Calculations on ordered Sr0.5Ca0.5SnO3 (No. 26) (600 K) with r²SCAN yield a frequency ω at which the normalized cumulative κ_L of 100 nm grains reaches 50% of 77 cm⁻¹ and a frequency ω at which the normalized cumulative κ_L of 100 nm grains reaches 90% of 386 cm⁻¹.
Calculations on CuCo3P4O16 (No. 6) (600 K) with r²SCAN+U yield a frequency ω at which the normalized cumulative κ_L of 100 nm grains reaches 50% of 75 cm⁻¹ and a frequency ω at which the normalized cumulative κ_L of 100 nm grains reaches 90% of 239 cm⁻¹.
With r²SCAN+rVV10, we obtain for BiSbTe (No. 62) (300 K) a frequency ω at which the normalized cumulative κ_L of 100 nm grains reaches 50% of 41 cm⁻¹ and a frequency ω at which the normalized cumulative κ_L of 100 nm grains reaches 90% of 116 cm⁻¹.
With r²SCAN+rVV10, we obtain for Rb2SeCl6 (No. 225) (300 K) a frequency ω at which the normalized cumulative κ_L of 100 nm grains reaches 50% of 47 cm⁻¹ and a frequency ω at which the normalized cumulative κ_L of 100 nm grains reaches 90% of 282 cm⁻¹.